Computed values

(NH4)2SO4 (space group Pnma)
functional: r2SCAN+rVV10
average electron effective mass: 0.52 m₀

CsGaUS4 (space group P21/m)
functional: r2SCAN+rVV10
average electron effective mass: 5.40 m₀

vanadium oxydifluoride (VOF2) (space group P1)
functional: r2SCAN+U
average electron effective mass: 15.00 m₀

Ba2FeGe2O7 (space group P-42_1m)
functional: r2SCAN+U
average electron effective mass: 0.46 m₀

silver thioantimonite (Ag3SbS3) (space group P2_1/c)
functional: r²SCAN
average electron effective mass: 0.61 m₀

I3Cl (space group Cmc21)
functional: r2SCAN+rVV10
average electron effective mass: 3.00 m₀

NaAlSn2F8 (space group P-1)
functional: r²SCAN
average electron effective mass: 1.20 m₀

Cs3Ag3Ta2S8 (space group C2)
functional: r2SCAN+rVV10
average electron effective mass: 1.40 m₀